Simulation summary

crystal  space group  method  result
Mo5W  Cmmm  r2SCAN-L  density of states N(E) averaged over approximately E_F ± 0.4 eV 0.608 states/eV per atom
Co2Ge2Sr  Fmmm  PBEsol  density of states N(E) averaged over approximately E_F ± 0.4 eV 0.588 states/eV per atom; highest Γ-point phonon frequency of the simulation cell 299.2 cm⁻¹
ordered Zr0.75Ti0.25CoSi  I4mm  LDA  density of states N(E) averaged over approximately E_F ± 0.4 eV 0.767 states/eV per atom
TiMo5Al2C4  P3m1  optB88-vdW  density of states N(E) averaged over approximately E_F ± 0.4 eV 0.666 states/eV per atom
ordered Ba0.25Sr0.75NiSi  I4mm  BEEF-vdW  density of states N(E) averaged over approximately E_F ± 0.4 eV 0.714 states/eV per atom; ΔE_mix vs. P4/nmm BaNiSi and P4/nmm SrNiSi 0.031 meV per atom
Cr2NiAu3Pd2  Fmmm  PBEsol  density of states N(E) averaged over approximately E_F ± 0.4 eV 0.859 states/eV per atom; spin polarization around the Fermi energy 80.42 %; G_Hill 69.11 GPa; aggregate Young's modulus Y (VRH) 183.5 GPa; highest Γ-point phonon frequency of the simulation cell 233.0 cm⁻¹; highest spin moment of any atom 3.334 μB
ScCu4Sn  F-43m  LDA (VWN)  density of states N(E) averaged over approximately E_F ± 0.4 eV 0.600 states/eV per atom
GeNbTi  I4/mmm  optB88-vdW  density of states N(E) averaged over approximately E_F ± 0.4 eV 0.680 states/eV per atom